Computed values

compound; case; method; remark; result
isolated slab of 6 cation layers cleaved from bulk brookite TiO₂ parallel to (001); (a, b, c) = (9.2, 5.4, 5.1) Å for indexing, 2:1 Cl-for-O exchange on both faces, 1 O replaced per face per 50 Å² cell; r2SCAN on r2SCAN+rVV10 geometries; not checked against measurements; "surface energy σ (mean of both faces, relative to the crystal and free HCl and H2O at 0 K) 0.59 J m⁻²; reaction energy ΔEr of the pristine film with HCl, releasing H₂O, per O replaced by 2 Cl (negative if favourable) -1.726 eV; magnitude of the vacuum-level step across the film 0.00 eV"
a free-standing (110) film of 8 cation layers cut from monoclinic (P21/c) Hf0.5Zr0.5O2; Hf and Zr in alternate planes, with 1 NH3 taken up on each face per 38 Å² cell; r2SCAN on r2SCAN+rVV10 geometries; not checked against measurements; "surface energy σ (mean of both faces, relative to the crystal and free NH3 at 0 K) 0.98 J m⁻²; energy above the monoclinic bulk (space group P21/c), with NH₃ referenced to the free molecule at 0 K 291.6 meV per cation; energy of the parent bulk crystal relative to the bulk monoclinic (P21/c) phase 0.3 meV per cation; average adsorption energy E_ads per NH₃ molecule, referenced to the clean slab (negative if favourable) -1.426 eV"